Computed values

Formula  Symmetry  Case  Theory  net spin magnetization integrated over the cell [Bohr magnetons]  Maximum site-projected spin moment [Bohr magnetons]
Ba2Cu3O4Br2  Fmmm, #69  point defect Sb_Cu (site 1 of 2), 1-in-9 replacement  hybrid DFT (HSE06)  7  0.718